An Al interstitial in germanium (charge state +1) was studied in DFT (PBEsol) (remark: from a small supercell, whose images affect the defect strongly; the host's gap nearly or wholly closes in this functional), where its Al–Ge stretching force constant for the 4 nearest Ge neighbors equals 3.7 eV/Å² and its Al–Ge stretching force constant for the 5th to 10th nearest Ge atoms equals 1.6 eV/Å².